First-principles data

Hf2ZrPd4As4 (space group I-42m) was studied in r2SCAN+rVV10, where its electron effective mass equals 0.43 m0.
Within hybrid DFT (HSE06), a CaZnAsH(11-20) slab (space group R-3m) (4.1 Å slab) is found to have a calculated VBM–CBM gap of 2.7 eV.
Within r2SCAN+D4, the V_P^{0} defect (next to 1 Al, 2 Ga and 1 In) in InGa2Al2P5 (space group Cm) (30-atom host supercell) (remark: doubtful) is found to have a total spin magnetic moment of the cell of 0.333 μB and a highest spin moment of any atom of 0.040 μB.
Within DFT (r2SCAN), Fe2Co3Ni3B4 (space group Amm2) (remark: doubtful: it includes the strain energy of another functional's geometry) is found to have a formation energy of -0.2 eV per atom.